r2SCAN+rVV10 predicts that Ba2Ni2Si [R-3m] has an enthalpy of formation of -0.35 eV atom⁻¹. r2SCAN gives La2Ce3PuN6 [C2/m] an enthalpy of formation of -1.61 eV atom⁻¹. r2SCAN gives GdFe5P3 [Pnma] an enthalpy of formation of -0.60 eV atom⁻¹. r2SCAN predicts that Pd6In5Ga [Cmmm] has an enthalpy of formation of -0.56 eV atom⁻¹. r2SCAN gives Nb4AuC2Sb [P-6m2] an enthalpy of formation of -0.46 eV atom⁻¹. r2SCAN+rVV10 predicts that Sr3Au2Bi2 [C2/m] has an enthalpy of formation of -0.88 eV atom⁻¹. r2SCAN+rVV10 predicts that K2MnZr2S6 [C2/m] has an enthalpy of formation of -1.67 eV atom⁻¹. r2SCAN+U gives LTT Nd2NiO4 an enthalpy of formation of -2.97 eV atom⁻¹. r2SCAN+rVV10 gives LuPo [Fm-3m] an enthalpy of formation of -0.83 eV atom⁻¹. r2SCAN predicts that Ba5Ru2O9Cl2 [P6_3/mmc] has an enthalpy of formation of -2.41 eV atom⁻¹. r2SCAN predicts that Ba3IrIn2 [C2/c] has an enthalpy of formation of -0.40 eV atom⁻¹. r2SCAN gives CdO [P63/mmc] an enthalpy of formation of -1.21 eV atom⁻¹. Measurements on CdO (monteponite, Fm-3m) find a formation enthalpy of -61.7 kcal/mol, or -1.34 eV/atom (298 K). r2SCAN gives TbCuSi [P6_3/mmc] an enthalpy of formation of -0.74 eV atom⁻¹. r2SCAN+rVV10 gives NaSrBi [P-62m] an enthalpy of formation of -0.92 eV atom⁻¹. r2SCAN+rVV10 predicts that C2H6AlCl3Se [Pbcm] has an enthalpy of formation of -0.68 eV atom⁻¹. r2SCAN gives La7Pd2S2 [Imm2] an enthalpy of formation of -1.08 eV atom⁻¹. r2SCAN+rVV10 predicts that CsKInCl3 [C2/m] has an enthalpy of formation of -1.80 eV atom⁻¹. r2SCAN gives YScRhZn [F-43m] an enthalpy of formation of -0.62 eV atom⁻¹. r2SCAN gives Sc2Au2Zn15 [R-3m] an enthalpy of formation of -0.25 eV atom⁻¹. r2SCAN predicts that Mn2Rh3Zn [Cmmm] has an enthalpy of formation of -0.44 eV atom⁻¹. r2SCAN predicts that Y2AsS [R-3m] has an enthalpy of formation of -2.07 eV atom⁻¹. r2SCAN predicts that Ba2AgAu [Pmc21] has an enthalpy of formation of -0.53 eV atom⁻¹. r2SCAN gives BaCoRhAs2 [I-4m2] an enthalpy of formation of -0.78 eV atom⁻¹. r2SCAN predicts that CoNi2 [C2/m] has an enthalpy of formation of 0.01 eV atom⁻¹. r2SCAN+U predicts that BaLa2Cr2TiO9 [Cmmm] has an enthalpy of formation of -3.25 eV atom⁻¹. r2SCAN+rVV10 predicts that C28H24N6NiO4S4 [P-1] has an enthalpy of formation of -0.09 eV atom⁻¹. r2SCAN+rVV10 gives SmTeI [Pmmn] an enthalpy of formation of -1.66 eV atom⁻¹. r2SCAN gives SiO2 [C2/c] an enthalpy of formation of -3.00 eV atom⁻¹. As measured, SiO2 (α-quartz, P3121) has a formation enthalpy of -911 kJ/mol, or -3.15 eV/atom (298 K). r2SCAN predicts that Na2Cd(SO4)2 [C2/c] has an enthalpy of formation of -1.78 eV atom⁻¹. r2SCAN predicts that K3(S2O7)(HSO4) [P2_1/c] has an enthalpy of formation of -1.75 eV atom⁻¹. r2SCAN gives LiAcCu2Sb2 [P-3m1] an enthalpy of formation of -0.67 eV atom⁻¹. r2SCAN gives Sc5HfPd4 [P4/mmm] an enthalpy of formation of -0.70 eV atom⁻¹.